[rev-vdW-DF2] orthorhombic TiRuHfN₃(010) surface in Imm2, film 8.3 angstroms in thickness (remark: doubtful: it includes the strain energy of another functional's geometry): surface energy σ = 1.55 J/m2
[PET-OMat-S (machine-learned potential)] rhombohedral Al₃Ba₃SiGe₂(101̄0) surface in R32, film 8.7 angstroms in thickness: surface energy σ = 0.67 J/m2
[revTPSS] orthorhombic ordered Sc₀.₅Ga₀.₅N(010) surface in Pmmn, film 9.0 angstroms in thickness (remark: doubtful: it includes the strain energy of another functional's geometry): surface energy σ = 1.06 J/m2
[DFT (PBEsol)] B31 MnP(001) surface, film 8.8 angstroms in thickness (remark: doubtful: it includes the strain energy of another functional's geometry): surface energy σ = 2.38 J/m2